Simulation summary

bare α-Al2O3(0001), Si atom (bonded to 2 H, and to O and Al of the surface) of intact adsorbed SiH2, coverage 0.73 per nm² / r2SCAN ΔSCF on r2SCAN+rVV10 geometries (remark: not checked against measurements; at best metastable, as a reacted form is lower) / Si 2p3/2 XPS peak shift in binding energy, referenced to Si with 2 bonded H neighbours in SiH2 vapour -2.93 eV / initial-state contribution to the Si 2p3/2 core-level shift relative to Si bonded to 2 H in gas-phase SiH2 -0.84 eV / Si 2p3/2 BE shift due to final-state effects, referenced to Si with 2 bonded H neighbors in SiH2 vapor -2.09 eV
clean C54-TiSi2(001), Si atom (in SiH2; bonded to 2 H, and to 2 Si and 2 Ti of the surface) of reacted SiH3Cl (split into SiH3 (on Si and Ti) and Cl (on Ti)), at a coverage of 0.64/nm² / r2SCAN ΔSCF on r2SCAN+rVV10 geometries (remark: not checked against measurements; the thin slab distorts; the surface is metastable, as it has a lower form; other products may be lower) / vacuum-referenced Si 2p3/2 BE shift (adsorbate-free substrate's work function added) from the gas-phase SiH3Cl value for Si with bonds to 3 H and Cl -4.30 eV / initial-state part of the Si 2p3/2 shift (relative to Si bonded to 3 H and Cl in gaseous SiH3Cl, after adding the adsorbate-free surface's work function) -0.76 eV / final-state (screening) part of the Si 2p3/2 shift (relative to Si bonded to 3 H and Cl in gaseous SiH3Cl, after adding the adsorbate-free surface's work function) -3.54 eV
clean amorphous HfO2 surface, Si atom (in C3H9Si; bonded to 3 C, and to O of the surface) of reacted SiMe3Cl (split into C3H9Si (on O) and Cl (on Hf)), at a coverage of 0.84/nm² / r2SCAN ΔSCF on r2SCAN+rVV10 geometries (remark: not checked against measurements; one small patch, and a learned potential made the glass; other products may be lower) / Si 2p3/2 photoelectron line shift in binding energy, with Si coordinated to 3 C and one Cl in TMCS vapor set to zero -0.95 eV / initial-state Si 2p3/2 chemical shift relative to Si bonded to 3 C and Cl in gaseous chlorotrimethylsilane (SiMe3Cl) 0.08 eV / final-state (screening) part of the Si 2p3/2 shift relative to Si bonded to 3 C and Cl in gaseous SiMe3Cl -1.03 eV
clean Si0.5Ge0.5(100)-p(2×2) with buckled dimers, Si atom (bonded to 3 C and Cl) of intact adsorbed SiMe3Cl, at a coverage of 0.82/nm² / r2SCAN ΔSCF on r2SCAN+rVV10 geometries (remark: not checked against measurements; one random arrangement of the alloy; at best metastable, as a reacted form is lower) / Si 2p3/2 photoelectron line shift in binding energy, with Si coordinated to 3 C and one Cl in TMCS vapor set to zero -0.13 eV / initial-state Si 2p3/2 chemical shift relative to Si bonded to 3 C and Cl in gaseous chlorotrimethylsilane (SiMe3Cl) 1.42 eV / final-state (screening) part of the Si 2p3/2 shift relative to Si bonded to 3 C and Cl in gaseous SiMe3Cl -1.55 eV